Calculated properties

## amorphous HfO2 between TiN(001) electrodes with 5.2 more O per nm², Ti atom (bonded to 5 O at 1.77 to 2.49 Å and 1 N at 2.23 Å; bonded to the added O; 2.0 Å into the amorphous HfO2 from the electrode's outer plane) at interstitial O (1.5 Å into the amorphous HfO2 from the electrode's outer plane) in a stack
PBEsol ΔSCF on r2SCAN geometries results
remark: atoms' shifts narrowly missed their lab check; one small model of the interface; the stack has a lower, rebuilt form; includes a wider rearrangement of the stack; atoms move off their sites; a final state screened by an electron from the metal, up to 1 eV under the poorly screened one
Ti 2p chemical shift relative to the same atom in the absence of the defect: 0.66 eV
initial-state contribution to the Ti 2p core-level shift relative to the same atom without the defect: 0.36 eV
final-state contribution to the Ti 2p core-level shift relative to the same atom without the defect: 0.30 eV